We ran r²SCAN on Tl2Ta2(HP5O16)(PO4)2 (P21/m, No. 11) and found that its ΔE_f is -2.34 eV atom⁻¹.
We ran r²SCAN on KLiPu2S4 (Cmcm, No. 63) and found that its Pu atomic magnetic moment μ(Pu) is 4.72 μ_B.